Simulation summary

orthorhombic Ti2HfN2 [Immm, #71], O_i by PBEsol => E_bind (single O interstitial) 4.36 eV, V(host + one O atom) − V(host) -1.1 Å3, change in total magnetization of the cell upon insertion of one O atom 0.00 Bohr magnetons